intermetallic LaMgCu2Zn in I-4m2, no. 119
functional: r²SCAN
quadrupole coupling size (Mg): 3.98 MHz
highest NQR line (Mg): 1.19 MHz
field gradient Vzz (Cu): -4.37 ×10²¹ V/m²
field gradient's asymmetry (Cu): 0.51
quadrupole coupling size (Cu): 23.2 MHz
highest NQR line (Cu): 12.1 MHz